Relaxed structures from a DFT study of an N vacancy near the interface of Al2O3 on Al0.25Ga0.75N(0001)

They can include metastable forms and reference structures, such as a clean host or a free molecule. Learned potentials proposed many of the starting structures, and made any amorphous part.

A periodic cell (Al71Ga56H4N74O79, charge -4, net moment 1 μB), relaxed in r2SCAN:
284
Lattice="11.4785 0 0 -0.4415 11.47 0 -0.3357 -0.4538 23.5157" pbc="T T T"
N 8.826 2.351 0.056
N 2.493 3.996 0.09
N 7.832 5.443 0.093
N 0.801 10.071 0.065
N 0.386 1.66 0.184
N 10.951 4.809 0.158
N 4.71 6.3 0.182
N 6.918 8.591 0.191
N 6.556 0.178 0.292
N 1.741 7.082 0.293
N 3.956 9.335 0.264
N 9.118 10.913 0.342
N 10.034 7.824 0.356
Al 5.194 1.495 0.693
Ga 2.193 2.176 0.724
Ga 4.311 4.456 0.714
Ga 10.499 2.987 0.765
Ga 1.221 5.255 0.845
Ga 6.55 6.731 0.824
Ga 2.568 10.634 0.769
Ga 10.96 11.336 0.82
Al 8.302 0.767 0.899
Ga 7.31 3.593 0.883
Ga 9.527 5.965 0.888
Al 3.496 7.575 0.865
Ga 0.348 8.341 0.883
Ga 8.664 9.092 0.93
Al 5.68 9.86 0.874
N 5.2 1.451 2.633
N 2.193 2.167 2.692
N 10.661 2.963 2.689
N 4.188 4.566 2.652
N 3.394 7.597 2.743
N 2.564 10.697 2.724
N 8.274 0.722 2.769
N 1.21 5.336 2.781
N 9.549 6.002 2.817
N 6.524 6.843 2.75
N 0.387 8.312 2.815
N 8.734 9.111 2.839
N 5.673 9.943 2.753
N 10.966 11.368 2.758
Ga 5.837 3.506 3.119
Ga 8.722 2.727 3.249
Al 6.526 0.269 3.32
Al 3.51 0.977 3.321
Ga 2.524 3.987 3.334
Ga 4.769 6.286 3.333
Ga 3.889 9.394 3.344
Ga 0.414 1.69 3.358
Ga 10.915 4.749 3.384
Al 1.687 7.059 3.384
Ga 10.038 7.785 3.397
Ga 6.953 8.593 3.408
Ga 0.823 10.122 3.4
Ga 9.159 10.933 3.398
Ga 7.702 5.232 3.463
N 6.535 0.195 5.239
N 3.425 0.903 5.251
N 0.34 1.723 5.327
N 5.66 3.222 5.276
N 2.555 3.984 5.299
N 4.802 6.327 5.314
N 1.676 7.048 5.287
N 3.852 9.4 5.305
N 8.817 2.469 5.365
N 10.94 4.71 5.361
N 10.049 7.85 5.356
N 6.995 8.582 5.374
N 0.844 10.136 5.353
N 9.189 10.84 5.36
N 7.831 5.585 5.45
Ga 8.305 0.706 5.907
Ga 5.2 1.468 5.873
Ga 2.123 2.199 5.938
Al 10.514 2.955 5.947
Ga 7.431 3.73 5.896
Ga 4.353 4.5 5.863
Ga 1.233 5.256 5.943
Ga 9.618 6.032 5.937
Al 6.537 6.823 5.924
Ga 3.446 7.589 5.91
Ga 0.357 8.337 5.937
Al 8.743 9.094 5.931
Ga 5.647 9.896 5.905
Al 2.57 10.648 5.917
Ga -0.079 -0.073 5.96
N 4.277 4.505 7.836
N 6.526 6.829 7.828
N 8.761 9.102 7.839
N 2.579 10.614 7.828
N -0.045 -0.045 7.932
N 8.293 0.703 7.899
N 5.17 1.449 7.861
N 2.074 2.233 7.934
N 10.519 2.908 7.877
N 7.447 3.7 7.899
N 1.268 5.231 7.935
N 9.643 6.019 7.897
N 3.44 7.636 7.881
N 0.358 8.325 7.898
N 5.59 9.887 7.871
Al 8.758 2.452 8.447
Ga 5.638 3.243 8.428
Ga 7.848 5.527 8.446
Ga 4.758 6.301 8.417
Ga 6.966 8.631 8.44
Ga 6.512 0.203 8.498
Ga 3.413 0.928 8.507
Al 0.345 1.697 8.541
Al 2.587 3.975 8.476
Ga 10.925 4.719 8.51
Ga 1.687 7.056 8.506
Ga 10.068 7.799 8.513
Al 3.866 9.388 8.47
Ga 0.822 10.103 8.537
Ga 9.201 10.891 8.495
N 8.781 2.468 10.352
N 5.602 3.274 10.391
N 2.663 3.98 10.402
N 7.818 5.539 10.421
N 4.769 6.278 10.352
N 6.942 8.706 10.387
N 3.864 9.423 10.382
N 6.47 0.21 10.479
N 3.376 0.888 10.494
N 0.308 1.687 10.501
N 10.882 4.69 10.494
N 1.697 7.028 10.498
N 10.067 7.764 10.472
N 0.865 10.05 10.517
N 9.225 10.884 10.454
Ga 7.407 3.718 10.911
Ga 1.238 5.194 10.891
Ga 6.512 6.868 10.944
Ga 5.128 1.517 11.035
Al 10.459 2.928 11.043
Al 4.384 4.562 10.995
Ga 3.496 7.601 10.971
Ga 8.754 9.111 10.997
Al 5.604 9.917 10.989
Ga 8.291 0.688 11.054
Ga 2.09 2.228 11.063
Al 2.561 10.607 11.126
Ga -0.05 -0.179 11.182
Ga 9.545 6.004 11.174
Ga 0.346 8.259 11.153
H 8.331 0.707 12.59
O 1.15 4.967 12.73
O 6.595 7.33 12.727
O 5.358 9.903 12.74
O 7.318 3.36 12.763
O 4.714 4.748 12.781
O 3.875 7.487 12.785
O 9.059 8.961 12.833
O 4.724 2.019 12.876
O 10.395 2.955 12.883
O 2.602 10.805 12.941
O 1.869 2.405 13.002
O 8.981 6.093 13.028
O -0.244 10.71 12.997
O 0.222 7.87 13.079
Al 5.674 3.378 13.646
Al 8.156 7.638 13.55
Al 8.744 2.837 13.744
Al 0.512 3.53 13.665
Al 5.328 8.278 13.691
Al 3.975 6.039 13.801
Al 0.813 6.352 13.783
Al 4.186 10.717 13.835
Al 10.571 9.193 13.942
Al 3.309 2.155 14.014
Al 1.127 11.173 14.199
O 8.642 1.266 14.624
O -0.39 5.341 14.604
O 2.393 6.157 14.644
O 5.488 0.405 14.849
Al 9.307 5.685 14.808
O 6.956 8.545 14.756
O 4.134 3.494 14.908
O 5.093 6.766 14.921
O 4.254 9.288 14.864
O 0.391 0.817 15.024
O 9.57 7.59 14.994
O 3.035 0.727 15.07
O 6.661 2.9 15.108
O 8.999 3.933 15.06
O 0.745 9.669 15.132
O 9.458 10.187 15.12
Al 10.132 0.444 15.239
O 0.858 3.349 15.401
Al 7 1.078 15.451
O 7.49 5.822 15.561
Al 7.988 9.532 15.845
Al 6.496 7.222 16.017
Al 7.464 4.114 16.21
Al -0.127 4.729 16.327
Al 4.446 0.77 16.425
Al 2.346 6.341 16.41
O 7.225 10.989 16.402
Al 0.529 1.909 16.546
Al 4.026 9.012 16.552
Al 4.315 3.823 16.658
O 2.509 8.088 16.698
O 10.269 1.273 16.757
O 9.729 5.69 16.81
Al 0.984 9.098 16.767
O 0.73 6.133 16.863
Al 9.631 7.47 16.903
O 7.966 8.158 16.977
O 6.125 1.328 17.061
O 5.302 7.93 17.226
O 3.792 2.261 17.298
O 5.908 4.377 17.287
O 3.267 5.135 17.286
O 10.798 8.767 17.277
O 3.956 10.631 17.289
O -0.243 3.389 17.524
O 8.474 3.69 17.668
Al 7.143 0.268 17.939
Al 9.596 2.374 17.942
O 1.418 1.255 17.954
O 1.555 9.763 18.347
Al 9.066 5.247 18.547
O 8.482 1.081 18.624
O 9.71 7.158 18.849
Al 5.06 7.568 18.955
Al 10.252 9.171 18.967
Al 1.507 -0.117 19.066
Al 3.293 2.244 19.064
O 2.064 3.632 19.137
Al 5.903 4.561 19.118
O 5.889 10.683 19.096
O -0.653 10.884 19.144
Al 2.892 5.233 19.237
O 3.726 8.706 19.241
O 8.656 9.994 19.153
Al 4.072 10.533 19.217
Al 0.247 3.392 19.32
O 4.628 5.909 19.298
O 1.668 6.57 19.345
O 3.375 0.436 19.392
O 10.65 4.888 19.393
Al 9.847 0.366 19.532
O 10.535 2.064 19.471
Al 1.93 8.361 19.537
O 4.821 3.183 19.646
O 7.547 5.151 19.561
Al -0.204 6.577 19.686
Al 7.106 9.584 19.729
O 6.494 7.993 19.801
O 0.108 8.418 19.954
O 1.103 11.047 20.983
O 3.016 2.109 21.127
O 6.846 2.06 21.1
O 9.321 0.48 21.242
O 0.495 3.599 21.183
O 3.038 5.019 21.155
O 3.948 10.513 21.176
Al 5.39 2.905 21.44
O 5.833 4.747 21.376
O 10.793 6.288 21.445
O 2.043 8.549 21.354
Al 3.098 0.345 21.542
O 8.977 3.812 21.452
O 7.237 9.665 21.49
Al 7.619 5.05 21.589
O 8.013 6.846 21.619
O 4.809 7.564 21.575
O 10.001 9.173 21.619
Al 0.453 9.476 21.643
Al 8.43 2.05 21.743
Al 2.174 3.551 21.743
Al 10.591 4.494 21.811
Al 6.614 7.986 21.787
Al 4.456 5.812 21.852
Al 3.657 8.917 21.929
Al 8.744 10.392 22.049
Al 9.615 7.449 22.058
H 0.039 1.169 22.679
H 6.269 -0.307 22.785
H 1.373 6.648 22.789
N 5.09 2.692 23.29
N 3.151 0.427 23.495

A periodic cell (Al71Ga56H4N74O79, charge -3), relaxed in r2SCAN:
284
Lattice="11.4785 0 0 -0.4415 11.47 0 -0.3357 -0.4538 23.5157" pbc="T T T"
N 2.516 3.996 0.121
N 0.792 10.095 0.067
N 0.327 1.696 0.225
N 8.689 2.439 0.177
N 10.952 4.797 0.154
N 4.721 6.281 0.204
N 6.92 8.604 0.195
N 6.54 0.166 0.294
N 1.741 7.078 0.299
N 10.047 7.87 0.325
N 3.948 9.328 0.27
N 9.104 10.945 0.345
Al 5.16 1.456 0.674
Ga 2.16 2.178 0.734
Ga 10.42 3.016 0.824
Ga 4.348 4.43 0.767
Ga 1.224 5.244 0.847
Ga 9.556 6.012 0.83
Ga 6.571 6.742 0.808
Ga 2.56 10.627 0.774
Ga 10.945 11.35 0.832
Al 8.27 0.769 0.926
Ga 7.222 3.806 0.858
Al 3.503 7.558 0.869
Ga 0.358 8.354 0.874
Ga 8.667 9.11 0.923
Al 5.673 9.85 0.882
N 5.098 1.264 2.59
N 2.139 2.154 2.707
N 4.381 4.425 2.724
N 2.543 10.641 2.729
N 8.252 0.676 2.782
N 10.473 2.965 2.755
N 1.279 5.282 2.788
N 9.726 6.082 2.76
N 6.584 6.76 2.755
N 3.43 7.532 2.751
N 0.432 8.314 2.81
N 8.743 9.097 2.836
N 5.68 9.874 2.765
N 10.953 11.367 2.773
Ga 5.949 3.065 3.125
Al 6.506 0.206 3.326
Al 3.436 0.913 3.321
Ga 2.614 3.95 3.344
Ga 7.964 5.271 3.267
Ga 4.818 6.219 3.338
Ga 3.889 9.351 3.343
Ga 0.329 1.714 3.362
Ga 10.952 4.732 3.384
Al 1.708 7.029 3.381
Ga 10.098 7.827 3.396
Ga 6.973 8.54 3.409
Ga 0.813 10.115 3.408
Ga 9.149 10.918 3.4
Ga 8.471 2.667 3.476
N 6.522 0.175 5.25
N 3.412 0.888 5.257
N 0.329 1.718 5.337
N 5.646 3.223 5.307
N 2.555 3.97 5.311
N 4.808 6.309 5.318
N 1.678 7.033 5.289
N 3.845 9.382 5.308
N 10.942 4.702 5.367
N 7.83 5.561 5.36
N 10.054 7.844 5.359
N 7 8.563 5.376
N 0.834 10.126 5.364
N 9.181 10.829 5.369
N 8.815 2.446 5.478
Ga 8.289 0.672 5.937
Ga 5.192 1.456 5.875
Ga 2.115 2.186 5.936
Ga 7.418 3.738 5.898
Ga 4.346 4.49 5.875
Ga 1.233 5.245 5.94
Ga 9.605 6.02 5.913
Al 6.551 6.796 5.9
Ga 3.451 7.57 5.903
Ga 0.36 8.324 5.939
Al 8.744 9.08 5.933
Ga 5.643 9.87 5.902
Al 2.564 10.631 5.921
Ga -0.087 -0.081 5.962
Al 10.521 2.952 5.972
N 6.533 6.814 7.814
N 8.762 9.093 7.843
N 2.576 10.605 7.834
N -0.049 -0.053 7.938
N 8.287 0.686 7.921
N 5.166 1.44 7.862
N 2.071 2.224 7.938
N 10.528 2.907 7.902
N 7.442 3.704 7.906
N 4.27 4.504 7.851
N 1.264 5.226 7.941
N 9.634 6.013 7.882
N 3.44 7.625 7.877
N 0.36 8.315 7.902
N 5.588 9.873 7.872
Al 8.755 2.448 8.438
Ga 5.633 3.238 8.42
Ga 7.847 5.522 8.449
Ga 4.764 6.296 8.41
Ga 6.965 8.617 8.433
Ga 6.503 0.19 8.5
Ga 3.41 0.922 8.504
Al 0.346 1.687 8.548
Al 2.583 3.969 8.475
Ga 10.919 4.722 8.507
Ga 1.691 7.049 8.5
Ga 10.067 7.788 8.503
Al 3.864 9.377 8.466
Ga 0.818 10.095 8.532
Ga 9.2 10.88 8.501
N 8.78 2.465 10.348
N 4.771 6.279 10.345
N 5.6 3.27 10.383
N 2.655 3.978 10.399
N 7.817 5.539 10.422
N 6.942 8.7 10.382
N 3.86 9.416 10.376
N 6.461 0.205 10.479
N 3.372 0.887 10.491
N 0.31 1.678 10.508
N 10.88 4.697 10.494
N 1.699 7.028 10.491
N 10.068 7.759 10.464
N 0.861 10.044 10.511
N 9.223 10.88 10.457
Ga 7.405 3.712 10.899
Ga 1.238 5.198 10.886
Ga 6.51 6.865 10.949
Ga 5.126 1.517 11.027
Al 10.458 2.928 11.038
Al 4.384 4.561 10.984
Ga 3.5 7.598 10.967
Ga 8.752 9.106 10.995
Al 5.601 9.909 10.988
Ga 8.286 0.687 11.053
Ga 2.091 2.227 11.064
Ga 0.345 8.256 11.141
Al 2.559 10.602 11.117
Ga -0.054 -0.186 11.18
Ga 9.541 6.006 11.17
H 8.323 0.692 12.589
O 7.324 3.366 12.75
O 1.165 4.984 12.722
O 6.598 7.334 12.726
O 5.348 9.905 12.735
O 4.722 4.756 12.762
O 3.875 7.485 12.779
O 9.064 8.959 12.824
O 4.725 2.023 12.862
O 10.4 2.968 12.873
O 2.597 10.794 12.924
O 1.871 2.42 12.992
O 8.999 6.104 13.014
O -0.243 10.715 12.988
O 0.233 7.873 13.056
Al 5.681 3.385 13.633
Al 8.158 7.642 13.553
Al 8.748 2.849 13.74
Al 0.512 3.554 13.661
Al 5.327 8.285 13.693
Al 3.984 6.038 13.798
Al 0.828 6.364 13.781
Al 4.178 10.727 13.834
Al 10.57 9.191 13.945
Al 3.311 2.168 14.002
Al 1.13 11.168 14.19
O 8.655 1.277 14.612
O -0.376 5.343 14.587
O 2.402 6.171 14.642
O 5.511 0.409 14.833
Al 9.324 5.697 14.804
O 6.961 8.559 14.751
O 4.14 3.52 14.878
O 5.1 6.772 14.915
O 4.249 9.298 14.863
O 3.059 0.715 15.03
O 0.406 0.817 15.023
O 9.009 3.947 15.049
O 9.595 7.604 14.983
O 6.671 2.913 15.094
O 0.739 9.662 15.123
O 9.459 10.198 15.11
Al 10.142 0.453 15.238
Al 7.018 1.089 15.445
O 0.868 3.357 15.391
O 7.507 5.844 15.532
Al 7.992 9.546 15.845
Al 6.504 7.234 16.014
Al 7.477 4.134 16.197
Al -0.115 4.743 16.323
Al 4.472 0.773 16.396
Al 2.353 6.36 16.41
O 7.243 11.009 16.407
Al 0.537 1.924 16.54
Al 4.335 3.851 16.63
Al 4.024 9.031 16.555
O 10.279 1.297 16.748
O 2.507 8.108 16.703
O 9.74 5.7 16.794
O 0.729 6.164 16.841
Al 0.977 9.113 16.771
Al 9.644 7.482 16.908
O 6.136 1.343 17.047
O 7.976 8.165 16.969
O 3.799 2.272 17.221
O 5.303 7.949 17.216
O 5.922 4.414 17.262
O 3.261 5.134 17.275
O 10.788 8.799 17.287
O 3.947 10.655 17.287
O -0.218 3.407 17.524
O 8.488 3.705 17.657
Al 7.153 0.294 17.942
O 1.446 1.273 17.942
Al 9.609 2.388 17.945
O 1.546 9.79 18.353
Al 9.079 5.258 18.539
O 8.489 1.108 18.635
O 9.717 7.148 18.836
Al 5.051 7.591 18.945
Al 3.312 2.259 18.962
Al 10.248 9.207 18.98
Al 1.497 -0.09 19.072
Al 5.898 4.577 19.113
O 5.881 10.717 19.092
O 2.085 3.619 19.154
Al 2.905 5.237 19.246
O 3.717 8.729 19.235
O 8.649 10.023 19.183
Al 4.066 10.56 19.22
O -0.663 10.92 19.171
Al 0.265 3.397 19.325
O 4.626 5.931 19.277
O 1.67 6.575 19.345
O 3.375 0.484 19.413
O 10.656 4.883 19.408
O 10.558 2.076 19.468
O 7.551 5.166 19.547
Al 1.924 8.374 19.538
Al 9.836 0.409 19.58
O 4.81 3.199 19.563
Al -0.202 6.582 19.693
Al 7.089 9.619 19.741
O 6.469 8.034 19.799
O 0.1 8.428 19.952
O 1.549 -0.369 20.986
O 6.756 2.023 21.131
O 3.224 2.17 21.235
O 0.526 3.585 21.196
O 3.045 5.033 21.163
O 3.947 10.522 21.177
O 9.283 0.546 21.297
O 5.813 4.725 21.336
Al 5.269 2.862 21.422
O 8.954 3.791 21.449
O 10.789 6.284 21.446
O 2.034 8.583 21.351
Al 3.121 0.366 21.545
Al 7.615 5.094 21.52
O 8.028 6.911 21.547
O 7.217 9.7 21.5
O 4.806 7.564 21.59
O 10.004 9.225 21.606
Al 0.451 9.521 21.646
Al 8.321 2.081 21.821
Al 2.21 3.561 21.77
Al 10.585 4.471 21.797
Al 6.614 8.009 21.785
Al 4.471 5.807 21.869
Al 3.654 8.921 21.932
Al 9.623 7.483 22.026
Al 8.729 10.421 22.054
H -0.037 1.226 22.72
H 6.281 -0.326 22.789
H 1.372 6.638 22.794
N 5.124 2.694 23.34
N 3.115 0.425 23.491
N 7.53 5.102 23.48

A periodic cell (Al71Ga56H4N74O79, charge -2, net moment 1 μB), relaxed in r2SCAN:
284
Lattice="11.4785 0 0 -0.4415 11.47 0 -0.3357 -0.4538 23.5157" pbc="T T T"
N 2.481 3.993 0.1
N 10.928 4.801 0.129
N 7.811 5.447 0.08
N 0.775 10.086 0.062
N 0.315 1.686 0.197
N 8.667 2.432 0.176
N 4.705 6.283 0.196
N 6.907 8.572 0.208
N 6.531 0.159 0.308
N 1.729 7.082 0.283
N 10.019 7.843 0.339
N 3.942 9.328 0.262
N 9.081 10.94 0.358
Al 5.136 1.436 0.67
Ga 2.149 2.172 0.716
Ga 4.281 4.449 0.726
Ga 10.432 3.015 0.777
Ga 7.142 3.675 0.768
Ga 1.202 5.255 0.818
Ga 9.535 5.988 0.839
Ga 6.545 6.72 0.822
Ga 2.544 10.615 0.765
Ga 10.934 11.344 0.822
Al 8.259 0.768 0.929
Al 3.489 7.565 0.854
Ga 0.34 8.347 0.865
Ga 8.652 9.099 0.926
Al 5.665 9.833 0.876
N 5.145 1.336 2.612
N 2.158 2.161 2.687
N 10.562 2.986 2.714
N 4.301 4.483 2.682
N 3.432 7.554 2.737
N 2.553 10.661 2.72
N 8.238 0.804 2.801
N 1.27 5.312 2.762
N 9.677 6.055 2.775
N 6.606 6.689 2.774
N 0.417 8.315 2.8
N 8.731 9.123 2.838
N 5.695 9.876 2.758
N 10.947 11.377 2.761
Ga 5.79 3.204 3.026
Al 6.514 0.206 3.333
Al 3.452 0.93 3.32
Ga 2.571 3.965 3.335
Ga 4.796 6.248 3.341
Ga 3.89 9.366 3.346
Ga 0.371 1.705 3.36
Ga 10.986 4.762 3.388
Ga 7.986 5.292 3.436
Al 1.711 7.049 3.377
Ga 10.086 7.833 3.397
Ga 6.979 8.524 3.415
Ga 0.813 10.122 3.403
Ga 9.143 10.954 3.405
Ga 8.718 2.73 3.45
N 6.543 0.179 5.237
N 3.432 0.9 5.242
N 5.717 3.228 5.153
N 0.343 1.726 5.324
N 2.577 3.974 5.291
N 4.824 6.314 5.306
N 1.69 7.041 5.277
N 3.859 9.388 5.3
N 8.836 2.461 5.419
N 10.961 4.709 5.358
N 7.852 5.571 5.397
N 10.063 7.851 5.351
N 7.01 8.564 5.369
N 0.848 10.136 5.352
N 9.19 10.842 5.359
Ga 5.216 1.469 5.844
Ga 4.38 4.484 5.838
Ga 8.305 0.683 5.936
Ga 2.131 2.193 5.939
Ga 7.446 3.736 5.918
Ga 1.26 5.254 5.949
Ga 9.645 6.036 5.946
Al 6.555 6.81 5.919
Ga 3.459 7.577 5.91
Ga 0.375 8.334 5.942
Al 8.755 9.091 5.935
Ga 5.654 9.876 5.907
Al 2.578 10.64 5.919
Ga -0.072 -0.075 5.965
Al 10.546 2.961 5.98
N 5.187 1.46 7.824
N 4.301 4.492 7.808
N 6.549 6.817 7.815
N 8.774 9.101 7.837
N 2.592 10.611 7.825
N -0.036 -0.046 7.932
N 8.304 0.702 7.906
N 2.084 2.23 7.927
N 10.535 2.911 7.892
N 7.458 3.703 7.891
N 1.284 5.229 7.933
N 9.653 6.018 7.892
N 3.456 7.627 7.872
N 0.373 8.321 7.897
N 5.603 9.881 7.865
Ga 5.651 3.239 8.437
Ga 4.777 6.294 8.406
Ga 6.98 8.625 8.442
Ga 6.517 0.201 8.493
Ga 3.429 0.929 8.496
Al 8.772 2.451 8.459
Al 2.606 3.972 8.469
Ga 10.941 4.724 8.52
Ga 7.863 5.528 8.463
Ga 1.704 7.055 8.508
Ga 10.082 7.801 8.517
Al 3.878 9.381 8.468
Ga 0.833 10.102 8.537
Ga 9.214 10.888 8.506
Al 0.36 1.692 8.551
N 4.784 6.277 10.337
N 8.795 2.469 10.355
N 5.619 3.272 10.385
N 2.677 3.982 10.392
N 7.831 5.539 10.425
N 6.955 8.702 10.383
N 3.874 9.418 10.373
N 6.476 0.209 10.468
N 3.39 0.89 10.481
N 0.323 1.685 10.505
N 10.897 4.697 10.497
N 1.71 7.03 10.494
N 10.08 7.765 10.47
N 0.872 10.05 10.512
N 9.234 10.886 10.459
Ga 7.422 3.717 10.917
Ga 1.256 5.198 10.894
Ga 5.14 1.516 11.033
Al 10.475 2.93 11.047
Al 4.4 4.564 10.988
Ga 6.521 6.867 10.951
Ga 3.511 7.598 10.97
Ga 8.764 9.111 11.003
Al 5.613 9.913 10.987
Ga 8.296 0.687 11.06
Ga 2.106 2.23 11.061
Al 2.572 10.604 11.114
Ga -0.04 -0.18 11.187
Ga 9.558 6.01 11.178
Ga 0.359 8.26 11.151
H 8.319 0.698 12.596
O 1.172 4.982 12.731
O 6.605 7.333 12.728
O 5.358 9.9 12.733
O 7.341 3.366 12.761
O 4.744 4.762 12.759
O 3.882 7.478 12.781
O 9.071 8.963 12.834
O 4.742 2.025 12.863
O 10.414 2.965 12.882
O 2.607 10.793 12.92
O 1.88 2.418 12.996
O 9.002 6.104 13.02
O -0.236 10.723 13
O 0.236 7.877 13.068
Al 5.695 3.39 13.633
Al 8.162 7.643 13.556
Al 8.767 2.845 13.748
Al 0.526 3.549 13.669
Al 5.331 8.28 13.692
Al 3.988 6.031 13.803
Al 0.832 6.366 13.786
Al 4.187 10.722 13.827
Al 10.58 9.195 13.947
Al 3.325 2.168 13.996
Al 1.144 11.167 14.195
O 8.675 1.277 14.63
O -0.371 5.352 14.603
O 2.405 6.169 14.654
O 5.529 0.397 14.828
Al 9.325 5.697 14.803
O 6.964 8.553 14.758
O 4.142 3.538 14.862
O 5.102 6.767 14.922
O 4.251 9.295 14.863
O 3.077 0.709 15.023
O 9.589 7.597 14.997
O 0.426 0.811 15.054
O 6.674 2.907 15.101
O 9.018 3.944 15.06
O 0.752 9.663 15.133
O 9.472 10.192 15.123
Al 10.158 0.446 15.254
Al 7.029 1.085 15.446
O 0.861 3.356 15.407
O 7.512 5.84 15.542
Al 7.999 9.54 15.846
Al 6.505 7.229 16.017
Al 7.483 4.13 16.196
Al -0.123 4.74 16.333
Al 4.486 0.757 16.373
Al 2.349 6.35 16.42
O 7.251 11.002 16.412
Al 0.542 1.928 16.555
Al 4.338 3.855 16.61
Al 4.024 9.023 16.552
O 2.508 8.099 16.724
O 10.295 1.278 16.776
O 9.737 5.692 16.822
Al 0.981 9.108 16.777
O 0.732 6.145 16.875
Al 9.638 7.473 16.911
O 6.134 1.331 17.049
O 7.976 8.168 16.985
O 3.796 2.266 17.169
O 5.304 7.944 17.226
O 5.919 4.413 17.254
O 3.259 5.121 17.29
O 10.795 8.78 17.299
O 3.942 10.649 17.291
O -0.229 3.404 17.543
O 8.477 3.695 17.669
Al 7.146 0.277 17.941
O 1.478 1.312 17.991
Al 9.596 2.376 17.952
O 1.547 9.793 18.363
O 8.474 1.097 18.646
Al 9.06 5.246 18.555
Al 3.245 2.234 18.866
O 9.707 7.141 18.862
Al 5.052 7.581 18.95
Al 10.245 9.198 18.98
Al 1.492 -0.096 19.09
Al 5.877 4.555 19.089
O 5.88 10.696 19.096
O 2.067 3.61 19.179
Al 2.899 5.225 19.243
O 8.649 10.015 19.212
Al 4.062 10.557 19.215
O -0.667 10.918 19.167
Al 0.246 3.38 19.333
O 4.621 5.923 19.298
O 3.72 8.722 19.254
O 3.372 0.491 19.435
O 1.661 6.568 19.361
O 10.539 2.062 19.481
O 4.762 3.193 19.535
O 10.626 4.863 19.46
Al 1.923 8.367 19.538
Al 9.822 0.392 19.581
O 7.524 5.133 19.569
Al -0.209 6.578 19.7
Al 7.084 9.597 19.745
O 6.48 8.002 19.813
O 0.095 8.433 19.966
O 1.541 -0.369 20.998
O 6.704 2.011 21.159
O 0.505 3.551 21.202
O 3.023 5.028 21.167
O 3.95 10.523 21.182
O 9.256 0.529 21.304
O 3.269 2.173 21.303
Al 5.191 2.835 21.392
O 5.778 4.691 21.372
O 2.029 8.582 21.354
Al 3.125 0.36 21.537
O 8.92 3.767 21.468
Al 7.569 5.031 21.54
O 10.783 6.285 21.457
O 7.204 9.667 21.514
O 7.993 6.83 21.62
O 4.797 7.557 21.593
O 9.979 9.198 21.628
Al 0.44 9.507 21.638
Al 2.192 3.55 21.745
Al 8.29 2.053 21.801
Al 10.563 4.467 21.753
Al 6.6 7.977 21.785
Al 4.45 5.805 21.852
Al 3.65 8.921 21.92
Al 9.598 7.457 22.035
Al 8.71 10.402 22.059
H -0.032 1.206 22.691
H 6.27 -0.335 22.801
H 1.363 6.652 22.778
N 5.097 2.684 23.357
N 3.107 0.413 23.496
